DFT results

| Compound | Space group | System | Method | Remark | Result | observed |
|---|---|---|---|---|---|---|
| CdMg3Te4 | P-43m, #215 | - | HSE06 | - | lowest zone-centre optic mode frequency (negative when imaginary) 47.13 cm^-1 | - |
| GaSc3N | Pm-3m, #221 | - | PBEsol | without LO-TO splitting | highest Γ-point phonon frequency 541 cm^-1 | - |
| Al2InP2As | P3m1, #156 | - | HSE06 | - | theoretical lowest direct band-gap energy E_dir 1.934 eV | - |
| Zr2TiMgC | P4/mmm, #123 | - | SCAN | - | formation energy from the elements -0.41 eV/atom | - |
| rhombohedral BiFeO3 | R3c | +2% biaxial strain in the (10-10) plane | HSE06 | without LO-TO splitting | highest Γ-point phonon frequency 672 cm^-1 | unstrained BiFeO3 (rhombohedral R3c): highest zone-centre phonon 525 cm⁻¹ (bulk sample, E mode, Raman spectroscopy) |
| H6O2ICl | R3m, #160 | -3% biaxial strain parallel to (0001) | LDA | doubtful: it relaxed to a cell whose proportions differ from the given one's by over 8% | volume per atom 12.4 Å³ per atom | - |
| ZnTi2N MAX phase | - | +2% biaxial strain parallel to (0001), zero out-of-plane strain | HSE06 | - | theoretical E_gap 0.00 eV | - |
| chalcopyrite AlAgSe2 | I-42d, #122 | - | PBEsol | - | VRH shear modulus G 18.29 GPa; VRH-averaged elastic modulus E 49.97 GPa; elastic modulus C11 80.57 GPa; elastic modulus C12 54.72 GPa; elastic modulus C13 54.07 GPa; elastic modulus C33 73.04 GPa | - |
| zinc-blende ZnSe | F-43m | - | r2SCAN | - | average lattice thermal conductivity at 300 K 20.44 W/mK; direction-averaged lattice contribution to the thermal conductivity at 300 K with every element isotopically pure 21.69 W/mK | thermal conductivity 18 W/(m K) (polycrystal, CVD) |
| InAlY2I8 | P-1, #2 | - | r2SCAN+rVV10 | - | mean bond length at the In site for 6-fold coordination 3.360 Å | - |
| ZnHgBe2S4 | Cm, #8 | - | PBEsol | - | static dielectric constant ε_0 10.6 | - |
| Ga3CuSr | I4mm, #107 | - | r2SCAN | - | ab-plane electron-phonon resistivity at 300 K 11.78 μΩ-cm; c-axis electron-phonon resistivity at 300 K 16.05 μΩ-cm; λ_e-ph 0.440; electronic MFP λ_e (T = 300 K) 9.756 nm | - |
| ZnRhPt2 | Pmm2, #25 | - | SevenNet-0 (machine-learned potential) | - | volume per atom 14.9 Å³ per atom | - |
| AlZnCuY | R3m, #160 | - | PET-MAD-S 1.6 (machine-learned potential) | - | VRH shear modulus G 47.33 GPa; VRH-averaged elastic modulus E 118.2 GPa; elastic modulus C11 179.5 GPa; elastic modulus C12 45.13 GPa; elastic modulus C13 53.59 GPa; elastic modulus C33 83.46 GPa | - |
| Pb4YSr | I-4m2, #119 | - | r2SCAN | - | density of states within about 0.2 eV of the Fermi energy 0.514 states/eV per atom | - |
| C54 Al2Ru | - | - | rSCAN | - | volume per atom 13.7 Å³ per atom | - |